When O vacancy near the amorphous La₂O₃/amorphous HfO₂ interface (5.7 Å into the amorphous La2O3 from interface 1, at a site bonded to 4 La) is calculated with HSE06 (remark: one site in one model; this method missed its lab check), the isotropic hyperfine coupling constant A_iso of the 139La nucleus with the most spin density, charge state +1 is 469.8 MHz.